Crystal	Case	Theory	Remark	Result
amorphous InGaZnO4	Zn atom (bonded to 4 O; 3.09 Å from the defect) at interstitial H (charge -1; as a hydroxyl; nearest metals Ga at 2.4 Å, Ga at 2.4 Å, Zn at 2.6 Å, Zn at 3.1 Å and Zn at 3.1 Å)	LAK on r2SCAN geometries	such values missed their lab check; a learned potential made the glass; metals trap two of the electrons, and in HSE06 such forms are almost never as stable as charge +1; includes a lasting rearrangement of the glass	zinc-67 quadrupolar coupling C_Q -8.8 MHz
amorphous oxide with a metal composition of In:Ga:Zn = 1:1:2	Zn atom (bonded to 4 O; to 5 O without the defect; 2.41 Å from the defect) at an O vacancy holding one H (charge +1; as H on metal; the missing O was bonded to 1 In, 1 Ga and 2 Zn; nearest metals Zn at 1.9 Å, Ga at 1.9 Å, In at 2.2 Å, Zn at 2.4 Å and In at 3.4 Å)	DFT (r2SCAN)	such values missed their lab check; a learned potential made the glass	zinc-67 quadrupolar coupling C_Q 30.9 MHz; electric field gradient asymmetry parameter 0.17
amorphous oxide with a metal composition of In:Ga:Zn = 3:1:2	Zn atom (bonded to 4 O; 3.20 Å from the defect) at an O vacancy holding two H (charge 0; as two H on metals; the missing O was bonded to 2 In and 1 Ga; nearest metals Ga at 1.8 Å, In at 2.1 Å, In at 2.4 Å, Ga at 3.4 Å and Zn at 3.5 Å)	LAK on r2SCAN geometries	such values missed their lab check; a learned potential made the glass	zinc-67 quadrupolar coupling C_Q 20.1 MHz
amorphous In-Ga-Zn oxide (In:Ga:Zn = 1:1:4)	Zn atom (bonded to 4 O at 1.93 to 2.12 Å), defect-free, quenched sample 2	HSE06 on r2SCAN geometries	such values missed their lab check; a learned potential made the glass; the sign means little, as η is near 1	zinc-67 quadrupolar coupling C_Q -19.9 MHz
a-In-Zn-O (cation ratio In:Zn = 1:3)	Zn atom (bonded to 3 O; to 4 O without the defect; 2.43 Å from the defect) at an O vacancy (charge +2; the missing O was bonded to 4 Zn; nearest metals Zn at 2.4 Å, Zn at 2.5 Å, Zn at 2.5 Å, Zn at 2.6 Å and Zn at 2.8 Å)	HSE06 on r2SCAN geometries	such values missed their lab check; a learned potential made the glass	zinc-67 quadrupolar coupling C_Q 58.9 MHz
amorphous Ga-Zn oxide (Ga:Zn = 1:2)	Zn atom (bonded to 4 O at 1.93 to 2.18 Å), defect-free, quenched sample 2	HSE06 on r2SCAN geometries	such values missed their lab check; a learned potential made the glass	zinc-67 quadrupolar coupling C_Q 25.5 MHz
a-In-Zn-O (cation ratio In:Zn = 1:1)	Zn atom (bonded to 5 O at 2.06 to 2.22 Å), pristine structure from quench run 2	LAK on r2SCAN geometries	such values missed their lab check; a learned potential made the glass	zinc-67 quadrupolar coupling C_Q 24.3 MHz
amorphous oxide with a metal composition of In:Ga:Zn = 4:2:3	Zn atom (bonded to 4 O; 3.55 Å from the defect) at an O vacancy holding two H (charge 0; as two H on metals; the missing O was bonded to 2 In and 2 Ga; nearest metals Ga at 1.7 Å, Ga at 2.2 Å, In at 2.4 Å, In at 2.4 Å and Zn at 3.6 Å)	DFT (r2SCAN)	such values missed their lab check; a learned potential made the glass	zinc-67 quadrupolar coupling C_Q -23.9 MHz; electric field gradient asymmetry parameter 0.32
amorphous oxide with a metal composition of In:Ga:Zn = 1:3:6	Zn atom (bonded to 4 O; 3.75 Å from the defect) at an O vacancy holding two H (charge +2; as one H on metal and a hydroxyl; the missing O was bonded to 1 Ga and 3 Zn; nearest metals Ga at 1.7 Å, Zn at 2.0 Å, Zn at 2.1 Å, Zn at 2.4 Å and Ga at 3.3 Å)	HSE06 on r2SCAN geometries	such values missed their lab check; a learned potential made the glass; includes a lasting rearrangement of the glass	zinc-67 quadrupolar coupling C_Q 26.3 MHz
a-In-Zn-O (cation ratio In:Zn = 1:5)	Zn atom (neighbours O at 1.95, 1.99 and 2.01 Å; H at 1.63 Å; nearest metal Zn at 2.81 Å; 1.63 Å from the defect) at an O vacancy holding one H (charge -1; as H on metal; the missing O was bonded to 4 Zn; nearest metals Zn at 1.8 Å, Zn at 1.9 Å, Zn at 2.2 Å, Zn at 2.8 Å and Zn at 3.4 Å)	HSE06 on r2SCAN geometries	such values missed their lab check; a learned potential made the glass; it may ionize in a larger cell; metals trap two of the electrons, and in HSE06 such forms are almost never as stable as charge +1	zinc-67 quadrupolar coupling C_Q -15.0 MHz; electric field gradient asymmetry parameter 0.42
amorphous In-Zn oxide (In:Zn = 2:1)	Zn atom (bonded to 5 O; 2.79 Å from the defect) at interstitial H (charge -1; as a hydroxyl; nearest metals In at 2.6 Å, Zn at 2.7 Å, In at 2.7 Å, In at 2.7 Å and Zn at 2.8 Å)	LAK on r2SCAN geometries	such values missed their lab check; a learned potential made the glass; it may ionize in a larger cell; metals trap two of the electrons, and in HSE06 such forms are almost never as stable as charge +1	zinc-67 quadrupolar coupling C_Q 4.6 MHz
amorphous oxide with a metal composition of In:Ga:Zn = 5:1:6	Zn atom (bonded to 5 O at 1.96 to 2.40 Å), pristine structure from quench run 1	LAK on r2SCAN geometries	such values missed their lab check; a learned potential made the glass	zinc-67 quadrupolar coupling C_Q -17.2 MHz
amorphous oxide with a metal composition of In:Ga:Zn = 2:1:3	Zn atom (bonded to 4 O; 3.79 Å from the defect) at interstitial H (charge -1; as H on metal; nearest metals Ga at 1.7 Å, Zn at 2.0 Å, Zn at 2.4 Å, Zn at 2.8 Å and Zn at 3.2 Å)	LAK on r2SCAN geometries	such values missed their lab check; a learned potential made the glass; usually not the lowest form at this charge	zinc-67 quadrupolar coupling C_Q 29.7 MHz
amorphous Ga-Zn oxide (Ga:Zn = 1:5)	Zn atom (neighbours O at 1.97, 2.03 and 2.30 Å; H at 1.56 Å; nearest metal Zn at 2.70 Å; 1.56 Å from the defect) at interstitial H (charge -1; as H on metal; nearest metals Zn at 1.6 Å, Zn at 2.7 Å, Zn at 2.8 Å, Zn at 3.0 Å and Zn at 3.2 Å)	DFT (r2SCAN)	such values missed their lab check; a learned potential made the glass; usually not the lowest form at this charge; includes a lasting rearrangement of the glass	zinc-67 quadrupolar coupling C_Q -34.0 MHz; electric field gradient asymmetry parameter 0.79
amorphous oxide with a metal composition of In:Ga:Zn = 2:1:2	Zn atom (bonded to 4 O at 1.94 to 2.11 Å), pristine structure from quench run 3	r2SCAN with semicore states	such values missed their lab check; a learned potential made the glass	zinc-67 quadrupolar coupling C_Q -23.8 MHz